Calculated properties

* atom of titanium in place of silicon at the coherent boundary between the (001) face of C54 TiSi₂ and the O-terminated (0001) face of α-quartz SiO₂, most stable site, one antisite atom per 0.59 nm², matched at 1:1 surface cells, rotated by 0.1°, SiO2 strained by -2.9% and -3.4%, with a the shortest axis and c the longest: DFT-r2SCAN (remark: an idealized interface, with no sites tried inside the SiO2) shortest Ti-O interatomic distance around the antisite 1.89 angstrom, shortest Ti-Si interatomic distance around the antisite 2.47 angstrom, AIM charge of the Ti antisite 1.78 e, Hirshfeld spin moment of the Ti antisite atom 0.00 Bohr magnetons, Voronoi-partitioned volume per atom for the Ti antisite atom 12.4 Å³